{"compound": "Ca₂Fe₂Co₃C₄", "space_group": "Fmmm, orthorhombic", "method": "r²SCAN", "reflectance (450 nm) [%]": 47, "reflectance (550 nm) [%]": 49, "reflectance (633 nm) [%]": 53, "reflectance (650 nm) [%]": 53}
{"compound": "NbPd₉Cu₂", "space_group": "P4/mmm, tetragonal", "method": "r²SCAN", "reflectance (450 nm) [%]": 56, "reflectance (550 nm) [%]": 65, "reflectance (633 nm) [%]": 65, "reflectance (650 nm) [%]": 66}
{"compound": "Rh₄Cu₃", "space_group": "I4/mmm, tetragonal", "method": "r²SCAN", "reflectance (450 nm) [%]": 69, "reflectance (550 nm) [%]": 73, "reflectance (633 nm) [%]": 74, "reflectance (650 nm) [%]": 74}
{"compound": "Pt₆Cu₅Si", "space_group": "Immm, orthorhombic", "method": "r²SCAN", "reflectance (450 nm) [%]": 56, "reflectance (550 nm) [%]": 57, "reflectance (633 nm) [%]": 59, "reflectance (650 nm) [%]": 59}
{"compound": "Sr₂RuIrIn₄", "space_group": "Amm2, orthorhombic", "method": "r²SCAN", "reflectance (450 nm) [%]": 45, "reflectance (550 nm) [%]": 52, "reflectance (633 nm) [%]": 55, "reflectance (650 nm) [%]": 55}
{"compound": "ordered Ba₀.₂₅Sr₀.₇₅Cu", "space_group": "P3m1, trigonal", "method": "r2SCAN+rVV10", "reflectance (450 nm) [%]": 43, "reflectance (550 nm) [%]": 61, "reflectance (633 nm) [%]": 69, "reflectance (650 nm) [%]": 70}
{"compound": "ScZrAu₂Zn₂", "space_group": "P3̄m1, trigonal", "method": "r²SCAN", "reflectance (450 nm) [%]": 53, "reflectance (550 nm) [%]": 52, "reflectance (633 nm) [%]": 53, "reflectance (650 nm) [%]": 53}
{"compound": "Hf₂PdPt", "space_group": "Pmn2₁, orthorhombic", "method": "r²SCAN", "reflectance (450 nm) [%]": 42, "reflectance (550 nm) [%]": 50, "reflectance (633 nm) [%]": 51, "reflectance (650 nm) [%]": 51}
{"compound": "Ta₂CrMn", "space_group": "Fm3̄m, cubic", "method": "r²SCAN", "reflectance (450 nm) [%]": 59, "reflectance (550 nm) [%]": 54, "reflectance (633 nm) [%]": 55, "reflectance (650 nm) [%]": 54}
{"compound": "BaSrSi2", "space_group": "Amm2", "method": "r²SCAN", "reflectance (450 nm) [%]": 41, "reflectance (550 nm) [%]": 39, "reflectance (633 nm) [%]": 40, "reflectance (650 nm) [%]": 39}
{"compound": "La₂Pt₆AlB", "space_group": "I4mm, tetragonal", "method": "r²SCAN", "reflectance (450 nm) [%]": 52, "reflectance (550 nm) [%]": 54, "reflectance (633 nm) [%]": 60, "reflectance (650 nm) [%]": 62}
{"compound": "Fe2Pt", "space_group": "Immm", "method": "r²SCAN", "reflectance (450 nm) [%]": 56, "reflectance (550 nm) [%]": 59, "reflectance (633 nm) [%]": 61, "reflectance (650 nm) [%]": 61}
{"compound": "Sc₁₀Ge₃Sb₃", "space_group": "P6̄2m, hexagonal", "method": "r²SCAN", "reflectance (450 nm) [%]": 41, "reflectance (550 nm) [%]": 45, "reflectance (633 nm) [%]": 47, "reflectance (650 nm) [%]": 47}
{"compound": "Y3Rh8Cu", "space_group": "R3m", "method": "r²SCAN", "reflectance (450 nm) [%]": 59, "reflectance (550 nm) [%]": 67, "reflectance (633 nm) [%]": 67, "reflectance (650 nm) [%]": 67}
{"compound": "Ti₂RhGa₂", "space_group": "P4/mbm, tetragonal", "method": "r²SCAN", "reflectance (450 nm) [%]": 55, "reflectance (550 nm) [%]": 55, "reflectance (633 nm) [%]": 55, "reflectance (650 nm) [%]": 53}
{"compound": "MgNi9Ge2", "space_group": "P4/mmm", "method": "r²SCAN", "reflectance (450 nm) [%]": 62, "reflectance (550 nm) [%]": 67, "reflectance (633 nm) [%]": 67, "reflectance (650 nm) [%]": 68}